{"formula": "LaCu₅Ga₂", "sg": "Immm", "xc": "r2SCAN meta-GGA", "L*": 84, "colour parameter a*": 4, "b* coordinate in CIELAB colour space": 13, "chroma C*": 14}
{"formula": "LaYRh₂B₂N₂", "sg": "P4mm", "xc": "r2SCAN meta-GGA", "L*": 70, "colour parameter a*": 0.00, "b* coordinate in CIELAB colour space": 2, "chroma C*": 2}
{"formula": "Hf₄AuSb", "sg": "C2/m", "xc": "r2SCAN meta-GGA", "L*": 76, "colour parameter a*": 0.00, "b* coordinate in CIELAB colour space": 1, "chroma C*": 1}
{"formula": "L12 HfRh₃", "xc": "r2SCAN meta-GGA", "L*": 77, "colour parameter a*": 20, "b* coordinate in CIELAB colour space": 0.00, "chroma C*": 20}